First-principles data

formula, system, theory, remark, "shortest adsorbate–surface Mo–H distance (Mo of the adsorbate, H of the surface) [Å]", net molecular charge in the adsorbed state (Bader partitioning) [e]
a-Ta2O5 slab with 4.7 surface OH per nm², "bis(ethylbenzene)molybdenum adsorbed, 1.27 nm² cell", r2SCAN+rVV10, crowded by its periodic images; one patch of a glass that a learned potential made; the slab has a lower form, 2.64, 0.11
O-terminated TiN(111) with 1 ML O on the sites of the next N layer and H on 1/3 of the O atoms, "bis(cyclopentadienyl)dihydridomolybdenum adsorbed, 0.93 nm² cell", r2SCAN+rVV10, -, 2.61, 0.07